Simulation summary

orthorhombic Sr4Ga3Ge (Pmm2, No. 25) was studied in r²SCAN, where its ΔH_f equals -0.56 eV per atom.
Within r2SCAN+rVV10, monoclinic Cd2NpI8 (C2/m, No. 12) is found to have a ΔH_f of -0.82 eV per atom.
Within r²SCAN, monoclinic LaZnB5O10 (P2_1/c, No. 14) is found to have a ΔH_f of -2.73 eV per atom.
rhombohedral CaGeF (R-3m, No. 166) was studied in r²SCAN, where its ΔH_f equals -2.35 eV per atom.